Calculated properties

Crystal & Symmetry & Case & Theory & Remark & Result \\
\hline
reaction Ni(tmeda)Cl2* → Ni(tmeda)Cl* + Cl* on Al/Ni-terminated NiAl(110) precovered with 5.5 C2H5 per nm² & - & 1.64 nm² cell, tmeda: tetramethylethylenediamine & r2SCAN+rVV10//rev-vdW-DF2 & the same calculation in rev-vdW-DF2 missed its lab check on clean surfaces' barriers; the layer has a lower arrangement that the search missed; the saddle has no imaginary mode on a rigid slab; the layer rearranges into a higher form than its reference, and a lower one may exist; the search may have missed a lower arrangement of the layer; any barrier to entering the layer is left out; may be bound too weakly, as this method favours another spin & energy of the transition state relative to the gas-phase reactant -0.20 eV \\
the intermediate in the aqueous cleavage of the Si-O bond of Si(NH2)2(OH)-OSiH3 (a cluster model of silicon oxynitride) by H2PO4⁻ & - & 3 further explicit waters, etchant at 1 mol/L, associative path; at this point: adduct & ωB97M-V/SMD//B3LYP-D4 & - & Si-O Wiberg bond order (bond to the leaving group) 0.67; intrinsic atomic orbital charge on the central Si 1.80 e; intrinsic atomic orbital charge on the leaving O -1.02 e \\
ZnO (zinc oxide) & - & Ga-N pair (Ga_{Zn}–N_{O}), charge 0, Cs symmetry, atom: the defect's N, with 1 Ga and 3 Zn as neighbours & DFT (r2SCAN) & - & on-site force constant (stiffest axis, with all other atoms held) 24.6 eV/Å²; on-site force constant (middle axis, with all other atoms held) 16.7 eV/Å²; on-site force constant (softest axis, with all other atoms held) 15.9 eV/Å² \\
C(CHCH2)CH(O)CHCHCH ring adsorbed on Rh(100) & - & - & RPBE//rev-vdW-DF2 & the same calculation in rev-vdW-DF2 missed its lab check & formation energy (against CH4(g), H2O(g) and H2(g)) 8.80 eV \\
OCCH2CC(O)O adsorbed on Ir(100) & - & - & r2SCAN+rVV10//rev-vdW-DF2 & the same calculation in rev-vdW-DF2 missed its lab check & formation energy (against H2O(g), CH4(g) and H2(g)) 4.90 eV \\
initially unmodified, bare monoclinic WO3(001) in which 0.9 O per square nanometre have each given way to 2 Br & - & reaction O(surface) + 2 HBr(g) → 2 Br(surface) + H2O(g), 1.08 nm² cell & HSE06//r2SCAN+rVV10 & not checked against measurements & mean reaction energy (from zero up to this coverage) 0.04 eV \\
Ge(100)-(2×1)-H with singly H-terminated dimer atoms & - & reaction Ge-H* + SiH(NMe2)3 → Ge-SiH(NMe2)2* + HNMe2 (ligand exchange on a hydrogen-ended surface), 1.28 nm² cell & ωB97M-V//r2SCAN+rVV10 & not checked against measurements; includes a rearrangement after desorption & overall barrier (largest rise from any state to a later one, desorption included) 0.91 eV \\
rutile GeO2 & #136 & Cu-on-Ge substitution (Cu_{Ge}), charge +1, spin 2, about C2v symmetry, nucleus: O with 2 Ge at 1.86 Å and 1 Cu at 1.94 Å, 1.94 Å from the atom with the most spin, mean of 2 alike & DD-PBE0 on HSE06 geometries & - & isotropic ¹⁷O hyperfine coupling a -20.4 MHz; axial ¹⁷O hyperfine coupling b (A∥ = a + 2b) -5.71 MHz; quadrupole coupling eQVzz/h of ¹⁷O 8.29 MHz; net spin on the atom (in its Voronoi cell) 0.153 electrons \\
amorphous ternary oxide containing gallium and zinc in a mole ratio of 1 to 1 & - & O atom (neighbours Ga at 1.85 Å (which has 4 O), Ga at 1.90 Å (4 O), Ga at 1.93 Å (3 O); 3.18 Å from the defect) at an O vacancy holding one H (charge 0; as H on metal; the missing O was bonded to 1 Ga and 3 Zn; nearest metals Zn at 1.8 Å, Zn at 1.9 Å, Ga at 1.9 Å, Ga at 2.9 Å and Zn at 3.0 Å) & HSE06 on r2SCAN geometries & not checked against measurements; a learned potential made the glass; it may ionize in a larger cell; this form is never the stable one in HSE06 & isotropic ¹⁷O hyperfine coupling -119 MHz; principal ¹⁷O hyperfine value (smallest in size) -110 MHz; principal ¹⁷O hyperfine value (middle in size) -111 MHz; principal ¹⁷O hyperfine value (largest in size) -135 MHz \\
parallel-plate capacitor of wurtzite-type Ga0.67Sc0.33N(0001) with both Mo(110) plates grounded & - & 8 cation planes thick, ordered alloy with zigzag chains of the rarer cation, bcc Mo strained to fit the film, single domain, at the interface that the polarization points away from & r2SCAN+rVV10 & not checked against measurements; the electrode is strained by up to 5.2%; an interface reacted & distance from the film's outermost cations to the electrode's first plane 2.52 Å; buckling of the electrode's first plane 0.37 Å; Bader charge of the nearer half of the electrode 5.52 e/nm²; mean Bader charge of the film's outermost N -1.54 e; greatest height of the film's N beyond its outermost cations 2.53 Å \\
amorphous ternary oxide containing gallium and zinc in a mole ratio of 5 to 1 & - & O atom (bonded to 2 Ga and 1 Zn; 2.80 Å from the defect) at an O vacancy (charge 0; the missing O was bonded to 2 Ga and 1 Zn; nearest metals Ga at 1.6 Å, Ga at 1.6 Å, Zn at 2.3 Å, Ga at 2.9 Å and Ga at 3.2 Å) & DFT (r2SCAN) & such values missed their lab check; a learned potential made the glass & quadrupole coupling C_Q of ¹⁷O 4.85 MHz; field-gradient asymmetry η 0.70 \\
Zr segregant at the Ta-terminated Rh(111)/WC-type TaN(0001) coincidence interface & - & one solute atom per 1.00 nm², matched at 16:13 surface cells, rotated by 13.9°, TaN strained by 1.5% and 1.5% & DFT (r2SCAN) & not checked against measurements; an idealized interface, with no sites tried inside the TaN & segregation energy from a substitutional site in bulk Rh (negative if bound) (most stable site) 0.08 eV \\
Al on the Hf sublattice at the 180° domain boundary on (010) in polar orthorhombic HfO2 (Pca2_1, No. 29) & - & with the tetragonal pattern kept and the polar layers in register, at +1% biaxial strain across the polar axis, charge -1, defect at (0, 0, 0) of the non-polar parent's cell, one defect per 53 Å² of wall, wall moving with oxygen staying in its cation tetrahedron & r2SCAN on r2SCAN+rVV10 geometries & not checked against measurements; uncorrected for its images' field, which can attract the wall & barrier for the wall to step through the defect (easier direction) 0.052 eV; barrier for the wall to step through the defect (harder direction) 0.337 eV; highest overall climb for the wall to pass the defect (easier direction) 0.859 eV; highest overall climb for the wall to pass the defect (harder direction) 0.860 eV \\
reaction Ru(dmbd)(CO)3* → Ru(dmbd)(CO)2* + CO* on Al-terminated RuAl(100) precovered with 1.2 dmbd per nm² & - & 1.61 nm² cell, dmbd: 2,3-dimethylbutadiene & harmonic transition-state theory on optB88-vdW//rev-vdW-DF2 & the same calculation in rev-vdW-DF2 missed its lab check on clean surfaces' barriers; the barrier may be far too high, as the path may not begin at the reactant's lowest pose; the saddle has no imaginary mode on a rigid slab; any barrier to entering the layer is left out; may be too fast, as any rise to the separated fragments isn't counted & log10 of the reaction probability per collision from the gas (300 °C, if the layer doesn't block it) -2.3 \\
MgO (magnesium oxide) & - & N-vacancy pair (N_{O}–Vac_{Mg}), charge +1, spin 1, about Cs symmetry & DD-PBE0 on HSE06 geometries & - & net spin on all the Mg atoms 0.06 electrons; net spin on all the N atoms 1.43 electrons; net spin on all the O atoms 0.51 electrons \\
third TS of the aqueous Si(OSiH3)F2-OSiH3 + H3PO4 reaction (Si-O bond-breaking pathway, cluster model of SiO2) & - & 4 further explicit waters, etchant at 1 mol/L, associative path; at this point: Si-O breaks & ωB97M-V/SMD//B3LYP-D4 & - & Si-O Wiberg bond order (bond to the leaving group) 0.19; intrinsic atomic orbital charge on the central Si 2.02 e; intrinsic atomic orbital charge on the leaving O -0.87 e \\
cristobalite-like GeSe2 & I-42d & interstitial N & r2SCAN+rVV10 & this charge state isn't settled & distance from the N atom to its nearest neighbour, Ge (charge -3) 1.88 Å \\
(0001) surface of β-Si3N4 covered with NH2 (6.0 nm⁻²) and NH (6.0 nm⁻²) & - & reaction N-H* + Ti(OMe)4 → N-Ti(OMe)3* + MeOH (first ligand exchange), 1.50 nm² cell & r2SCAN+rVV10 & charges from the smooth valence density & Bader charge of the reacting H atom at the transition state 0.56 e; Bader charge of the reacting Ti atom at the transition state 2.24 e; Bader charge of the reacting O atom at the transition state -1.22 e \\
pristine (-111) facet of m-HfO2 & - & one impact of a neutral 25 eV Ar atom, incident at 30° from the normal, on a line that passes 0.55 Å from Hf 1.2 Å below the top and 1.68 Å from O 0.6 Å below the top, slab at 0 K, depths below the host's highest atom, negative above it & r2SCAN molecular dynamics & one trajectory, not a mean & distance from the projectile to its nearest atom (at 37 fs) 1.93 Å; distance from the projectile to its nearest atom (at 45.6 fs) 2.48 Å; distance from the projectile to its nearest atom (at 54.2 fs) 2.78 Å; distance from the projectile to its nearest atom (at 62.7 fs) 3.03 Å; distance from the projectile to its nearest atom (at 71.1 fs) 3.32 Å; distance from the projectile to its nearest atom (at 79.6 fs) 3.71 Å \\
the reaction N2O* → NO* + N* on Mo(110) precovered with 2.7 CH2CHCH2 per nm² & - & 1.12 nm² cell & r2SCAN+rVV10//rev-vdW-DF2 & not checked against measurements; an adsorbed state may be short-lived; it may split as it lands & reaction energy (each species adsorbed separately) -1.93 eV \\
aqueous oxidation of the Si-Sb bond of Si(OH)3-SbH2 (a cluster model of antimony-doped silicon) by peracetic acid & - & 3 further explicit waters, etchant at 1 mol/L, one-step oxidation & ωB97M-V/C-PCM//B3LYP-D4 & this method missed its lab check & Gibbs energy of the reactant complex relative to the separated reactants (25 °C) 19.9 kJ/mol; Gibbs energy of the transition state relative to the separated reactants (Si-O forms, Sb-O forms, Si-Sb breaks, O-O breaks and H transfer, 25 °C) 78.9 kJ/mol; Gibbs energy of the product complex relative to the separated reactants (25 °C) -410.7 kJ/mol \\
amorphous 2:1:2 indium-gallium-zinc oxide & - & O atom (bonded to 2 In and 1 Ga; 2.75 Å from the defect) at an O vacancy with one H 3.5 Å away (charge -1; as H on metal; the missing O was bonded to 2 In and 1 Zn; the metals nearest to the vacant site are In at 1.6 Å, Zn at 1.7 Å, Zn at 1.8 Å, In at 3.6 Å and Zn at 4.0 Å) & LAK on r2SCAN geometries & such values missed their lab check; a learned potential made the glass; metals trap two of the electrons, and in HSE06 such forms are almost never as stable as charge +1 & quadrupole coupling C_Q of ¹⁷O 5.46 MHz \\
InGaZnO4 (indium gallium zinc oxide) & #10 & O-O pair (O_{i}–O_{i}), with its cations ordered, net spin 0 μB at charge +2 and 1 μB at charge +1, in a metastable form at charge +2 & HISS & a lower electronic state was found; one charge is never the lowest (negative U); the pair isn't bound at some charges; one vibration describes it poorly; such values missed their lab check & Huang Rhys factor (charge +2, from the geometry of charge +1) 46; effective phonon energy (charge +2, along the +2/+1 configuration coordinate) 38 meV; effective phonon energy (charge +1, along the +2/+1 configuration coordinate) 38 meV \\
amorphous ternary oxide containing gallium and zinc in a mole ratio of 1 to 5 & - & O atom (bonded to 1 Ga and 2 Zn; 3.27 Å from the defect) at interstitial H (charge +1; as a hydroxyl; nearest metals Zn at 2.4 Å, Zn at 2.5 Å, Zn at 2.5 Å, Zn at 2.6 Å and Zn at 2.8 Å) & HSE06 on r2SCAN geometries & such values missed their lab check; a learned potential made the glass; includes a lasting rearrangement of the glass & quadrupole coupling C_Q of ¹⁷O 3.86 MHz \\
dried amorphous SiO2 substrate with exposed, strained silicon sites and 1.4 × 10¹⁴ free OH groups per cm² & - & O atom (bonded to S) of intact adsorbed MeSO3H, coverage 0.69 per nm² & r2SCAN ΔSCF on r2SCAN+rVV10 geometries & not checked against measurements; one small patch, and a learned potential made the glass; the surface is metastable, as it has a lower form; at best metastable, as a reacted form is lower & core-level O 1s binding-energy shift (relative to O bonded to S in gaseous MeSO3H, 1.43 Å from its heavy neighbour) 0.51 eV; initial-state part of the O 1s shift (relative to O bonded to S in gaseous MeSO3H, 1.43 Å from its heavy neighbour) 1.29 eV; final-state (screening) part of the O 1s shift (relative to O bonded to S in gaseous MeSO3H, 1.43 Å from its heavy neighbour) -0.78 eV \\
Si2CN4 & #41 & La-on-Si substitution (La_{Si}) & DD-RSH-CAM & less sure for a partly filled d or f shell; this method missed its lab check & transition level above valence band (+3/+1) 1.08 eV; transition level below conduction band (+3/+1) 6.38 eV; transition level above valence band (+1/0) 1.37 eV; transition level below conduction band (+1/0) 6.09 eV \\
ordered AlSb0.5As0.5 & #115 & Hf-on-Al substitution (Hf_{Al}), an ordered alloy, in the growth that favours it most, with chemical potentials relative to the elements of -1.61 eV for Hf and -0.48 eV for Al & r2SCAN+rVV10 with HSE06 band edges & not checked against measurements & formation energy with Fermi level at valence band top (charge +1) 1.32 eV; formation energy with Fermi level at valence band top (charge -1) 4.27 eV; formation energy with Fermi level in mid gap 1.99 eV \\
Pca2₁ Hf0.75Zr0.25O2 with 12.5% Sc on cation sites, compensated by vacancies on 3.12% of O sites & - & stress-free, one quasi-random Hf21Zr7Sc4O62 cell, single domain, axis 1 the long one and 3 along the polarization as counted from fluorite & hybrid DFT (HSE06) & not checked against measurements & piezoelectric constant e31 -0.44 C/m²; piezoelectric constant e32 -1.11 C/m²; piezoelectric constant e15 -0.01 C/m²; piezoelectric constant e24 0.58 C/m² \\
amorphous In-Ga oxide (In:Ga = 1:2) & - & O atom (bonded to 3 Ga at 1.86 to 2.06 Å), defect-free, quenched sample 7 & r2SCAN with semicore states & such values missed their lab check; a learned potential made the glass; the sign means little, as η is near 1 & quadrupole coupling C_Q of ¹⁷O 4.48 MHz \\
indium interstitial near the heterointerface of an amorphous HfO2 film on amorphous In3GaZn2O8 & - & 2.3 Å into the amorphous In3GaZn2O8 from interface 1, bonded to 5 O at charge +3, bonded to 1 In + 4 O at charge +1 & hybrid DFT (HSE06) & one site in one model; one charge is only metastable; the glass itself may hold the carrier; includes a wider rearrangement of the stack; this method missed its lab check & transition level above valence band of amorphous In3GaZn2O8 (+3/+1) 2.33 eV; transition level below conduction band of amorphous In3GaZn2O8 (+3/+1) -0.07 eV; transition level above valence band of amorphous HfO2 (+3/+1) 2.66 eV; transition level below conduction band of amorphous HfO2 (+3/+1) 2.90 eV \\
amorphous ternary oxide containing indium and gallium in a mole ratio of 3 to 1 & - & O atom (of those within 4 Å) whose 1s level changes most at an O vacancy (charge +2) & HSE06 ΔSCF on r2SCAN geometries & not checked against measurements; a learned potential made the glass; some sites aren't minima in HSE06; some sites include a lasting rearrangement of the glass & scatter (1σ) of the core-level O 1s binding-energy shift (over 35 sites) 0.42 eV \\
MoC (molybdenum carbide) & #187 & interstitial Ag diffusion & DFT (r2SCAN) & not checked against measurements & migration barrier (within the (001) plane) 1.90 eV; migration barrier (in all three dimensions) 3.14 eV; solution energy at the highest saddle (against bulk Ag) 13.51 eV; energy of the true interstitial above the lowest form, where it takes a host atom's site 1.19 eV; migration barrier as a true interstitial, never resting on a host atom's site 3.24 eV \\